Computed values

According to WC, the (111) surface of cubic GeMn₃ (Pm-3m) (6.2-Å-thick slab) (remark: doubtful: it includes the strain energy of another functional's geometry) has a specific surface energy of 2.23 J m-2.

At the PBE+D3(BJ) level, the (010) surface of orthorhombic cesium lead bromide (Pnma) (9.1-Å-thick slab) (remark: doubtful: it includes the strain energy of another functional's geometry) shows a specific surface energy of 0.31 J m-2.

At the PBE+D4 level, the (100) surface of beta-gallium(III) oxide (C2/m) (6.1-Å-thick slab) (remark: doubtful: it includes the strain energy of another functional's geometry) shows a specific surface energy of 0.82 J m-2.

According to GGA-PBE, the (111) surface of fluorite-type PtSn₂ (Fm-3m) (7.4-Å-thick slab) (remark: doubtful: it includes the strain energy of another functional's geometry) has a specific surface energy of 0.44 J m-2.